Calculations on a surface N atom (bonded to H and Si, and to Hf of the adsorbate; accepting an H bond from N; 0.1 Å above the adsorbate-free surface's top heavy atom) beside the adsorbed product of the step N-Hf(NMe2)3* + NH3 → N-Hf(NH2)(NMe2)2* + HNMe2 (earlier: Hf(NMe2)4 binds at N-H and loses NMe2 as HNMe2) on β-Si3N4(0001) with 6.0 NH2 and 6.0 NH per nm² (coverage 0.67 per nm²) with r2SCAN ΔSCF on r2SCAN+rVV10 geometries (remark: its lab check passed, but had no case like this; the product may have lower forms) yield a N 1s BE (vs. E_vac of the adsorbate-free surface, one-point calibration to experiment) of 400.25 eV, a N 1s binding energy shift relative to the substrate peak of -0.17 eV, an initial-state contribution to the substrate-referenced nitrogen 1s binding-energy shift of -0.27 eV and a N 1s XPS shift due to final-state effects, measured from the substrate's own peak of 0.10 eV.
Calculations on an N atom (in C4H13N2Sn; bonded to 2 C and Sn; accepting an H bond from O; one of 2 alike) of the adsorbed product of the step O-Sn(NMe2)3* → O-SnH(NMe2)2* + MeN=CH2 (earlier: Sn(NMe2)4 binds at O-H and loses NMe2 as HNMe2) on (101) surface of α-cristobalite SiO2 with a single-silanol density of 4.9 nm⁻² (surface coverage 0.61 nm⁻²) with HSE06 ΔSCF on r2SCAN+rVV10 geometries (remark: its lab check passed, but had no case like this; the product may have lower forms) yield a N 1s BE (vs. E_vac of the adsorbate-free surface, one-point calibration to experiment) of 404.58 eV.